When F trapped at a vacancy of Si in TiSi2 [Cmcm] (the lowest of the inequivalent Si sites, F next to 3 Ti and 3 Si) is calculated with r2SCAN, the closest F-Ti contact is 2.11 angstrom, the closest F-Si contact is 2.56 angstrom and the off-centre distance of fluorine from the closest ideal silicon site (vacated) is 0.92 angstrom.

When interstitial F diffusion in TiN [Fm-3m, cubic] (at the energy maximum along the 3D migration pathway, 4 Ti and 2 N around F, host N pushed off regular sites) is calculated with r2SCAN, the closest F-Ti contact is 1.87 angstrom, the closest F-N contact is 1.95 angstrom, the off-centre distance of fluorine from the closest ideal nitrogen site (vacated) is 1.17 angstrom and the site-to-site distance d for the F jump is 2.12 angstrom.

We ran r2SCAN on F trapped at a vacancy of Ti in TiAlN2 [I41/amd] (F next to 2 Ti and 5 N and 1 Al, one Al atom moved from its own site to a site of Ti) and found that its closest F-Ti contact is 2.05 angstrom, its closest F-N contact is 2.10 angstrom, its closest F-Al contact is 2.49 angstrom and its off-centre distance of fluorine from the closest ideal aluminum site (vacated) is 0.69 angstrom.